Simulation summary

crystal; space group; case; method; result; experiment
Zr₅Si₂As₂; Cmce; -; DFT (r2SCAN); room-temperature resistivity 54.3 μΩ·cm; -
AlCuZr₄; I422; -; DFT (r2SCAN); color coordinate difference a* − b* -3.3; -
InAs₃Se₆; P2₁/m; -; r2SCAN+rVV10; "G 17 GPa; elastic modulus (E) 41 GPa"; -
ordered Mg₀.₅Hg₀.₅Te; R3m; temperature: 300; hybrid DFT (HSE06); lattice thermal conductivity along the c axis at 300 K (BTE, HSE06) 2.03 W m-1 K-1; -
MoBi₃O₇; C2; -; r2SCAN with the gap of HSE06, with independent particles; "maximum principal long-wavelength index of refraction 2.68; E0 (Wemple-DiDomenico model) 4.1 eV"; -
TiBi₂O₅; Cmc2₁; -; PBE0; formation energy -1.94 eV atom⁻¹; -
L10 GaTi (110) surface; P4/mmm; -; DFT (r2SCAN); surface energy γ 1.59 J m-2; -
SnHfO₄; Cmmm; -; r2SCANh; static k value 15.7; -
SnPt₂Li₂ (0001) surface; P3̄m1; -; r2SCAN+rVV10; surface energy γ 0.62 J m-2; -
Mg3Ga2S6; R3; temperature: 300, mass of: Mg, mass: 63.5; Boltzmann equation in r2SCAN, with Mg's mass set to 63.5; "κl,avg (300 K, BTE, r2SCAN, mass of one element modified) 6.13 W m-1 K-1; maximum directional κL at 300 K from the r2SCAN phonon Boltzmann transport equation with one element's mass modified 6.14 W m-1 K-1; smallest principal component of the lattice thermal conductivity tensor at 300 K from the Boltzmann transport equation with r²SCAN and a modified mass for one element 6.11 W m-1 K-1; κL,max/κL,min at 300 K (r²SCAN, BTE, mass of one element modified) 1.01; κ_lat (avg., isotopically pure, 300 K, r2SCAN-BTE, mass of one element modified) 6.23 W m-1 K-1; mean phonon Γ/ω at 300 K (r2SCAN BTE, atomic mass of one species altered) 1.55 %"; -
Sr2Zn2As3; C2/m; -; hybrid DFT (HSE06); net spin moment 0.00 μB per atom; -
BiAsO4; I41/a; (101) surface; DFT (r2SCAN); ionization energy 6.61 eV; -
La₂SbO; P4/nmm; -; the bands' velocities (r2SCAN, with PBEsol's spin-orbit correction); plasma energy ħω_p calculated with r2SCAN, including any SOC shift 3.21 eV; -
β-TiAl₂O₅; -; -; a fit to the RPA's screening (on r2SCAN's bands); range-separation parameter μ 1.41 Å⁻¹; -
chalcopyrite GaAgS₂; -; -; DFT (r2SCAN); "lattice thermal conductivity along the a axis at 300 K from the Boltzmann transport equation with r2SCAN 1.10 W m-1 K-1; BTE-calculated b-direction phonon thermal conductivity κph at 300 K in r2SCAN 1.10 W m-1 K-1; c-axis lattice thermal conductivity at 300 K from the Boltzmann transport equation with r2SCAN 0.92 W m-1 K-1; phonon MFP at 50% of cumulative κL at 300 K from the Boltzmann transport equation with r2SCAN 12.6 nm; lattice contribution to the thermal conductivity at 300 K (directional average, single isotope per element, r2SCAN + BTE) 1.04 W m-1 K-1; four-phonon contribution to the total scattering rate of heat-carrying phonons at 300 K (BTE, r2SCAN) 31.9 %"; thermal conductivity = 1.5 W/(m K) (in the basal plane, 293 K), thermal conductivity = 1.4 W/(m K) (along c, 293 K)
La5GaSn2; I4/mcm; -; DFT (r2SCAN); net spin moment 0.34 μB per atom; -